First-principles data

formula	symmetry	theory	remark	formation enthalpy [eV per atom]
Mg₂BeHg₉S₆Te₆	Cm, #8	r2SCAN+SOC	doubtful: it includes the strain energy of another functional's geometry	-0.40
Na₂ScMnO₄	P2/m, #10	DFT (r2SCAN)	-	-2.59